Calculations on Cd1 Hg3 S2 Te3 Zn1 (space group Pm) with PBE0-1/3 (remark: doubtful: it includes the strain energy of another functional's geometry) yield a mixing enthalpy with respect to R3m Cd2Hg3S2Te3 and R3m Zn2Hg3S2Te3 of 1.150 meV atom⁻¹. Calculations on Bi1 P1 Sn1 Zn1 (space group Cc) with DFT (PBEsol) yield an average distance from Bi to its 4 nearest neighbors of 2.810 Å. With AM05, we obtain for Au on the Ag site (Au_Ag) in Ag2 Al5 Sr1 (space group Immm) (1 in 8) (remark: doubtful: it includes the strain energy of another functional's geometry) a ΔE_sub of -0.98 eV. Calculations on a neutral vacancy on the Sr sublattice (V_Sr) in Ag9 Mg2 Sr1 (space group R-3m) (48-atom cell) with DFT (PBEsol) yield an electronic density of states near the Fermi level (within about 0.4 eV) of 0.321 states/eV per atom. Calculations on As substituting for N (next to 2 Nb and 3 Ta) in TaNbN2 (space group P321) (1 in 18) with DFT (r2SCAN) yield an electronic density of states near the Fermi level (within about 0.4 eV) of 0.144 states/eV per atom. Calculations on Cl6 Ge1 Mn1 Tl2 (space group R-3) with DFT (PBEsol) (remark: not the ground state) yield a formation energy of -0.98 eV atom⁻¹. With DFT (r2SCAN), we obtain for a neutral Fe vacancy (site 3 of 6) in MnFe14Ge (space group Cmmm) (32-atom cell) a mean outward NN displacement Δr around the defect of -0.114 Å and a max. displacement of host atoms of 0.159 Å. Calculations on Cl4 I2 K2 Te1 (space group I4/mmm) with DFT (r2SCAN) yield a lattice constant a of 7.466 Å, a c-axis lattice parameter of 11.13 Å, a crystallographic density Dx of 3.220 g/cm³, a mean nearest-neighbour distance of 2.897 Å and an average distance from K to its 12 nearest neighbors of 3.803 Å. Calculations on a (010)-oriented film of Ag3 F7 Mn1 (about 11 Å thick (on the ordered crystal's own axes), with Na for the outermost Ag) with DFT (r2SCAN) yield an electron affinity of 4.38 eV. Calculations on Au3 Ba1 Si1 (11-20) (space group R3m) (10.1 Å film) with HSE03 (remark: doubtful: it includes the strain energy of another functional's geometry) yield a surface energy per unit area of 0.73 J/m2. Calculations on Rb2CaSn2Se4 (space group C2/m) with DFT (PBEsol) yield a Debye characteristic temperature from elastic data of 167.6 K. Calculations on Au1 Se3 Sr1 Y1 (010) (space group P21/m) (10.2 Å film) with HSE12 yield a computed E_gap of 2.44 eV. Calculations on Co2 Ga5 La1 (100) (space group Immm) (7.9 Å film) with DFT (r2SCAN) yield a mean nearest-neighbour distance of 2.430 Å, a distance between the top and bottom atomic planes of the slab of 6.374 Å and a closest atom–atom distance of 2.266 Å. Calculations on Ag3 Ba5 (space group P63/mcm) with DFT (r2SCAN) yield an electronic density of states near the Fermi level (within about 0.4 eV) of 0.976 states/eV per atom. With DFT (r2SCAN), we obtain for Cl1 Fe1 O2 Sr1 (010) (space group C2/m) (7.8 Å film) (remark: not the ground state) a computed E_gap of 0.93 eV. With hybrid DFT (HSE06), we obtain for Au on the Ni site (Au_Ni) (site 2 of 4) in Al4 Cu1 Ir1 Ni2 (space group Pmm2) (25% Au) an electronic density of states near the Fermi level (within about 0.4 eV) of 0.219 states/eV per atom.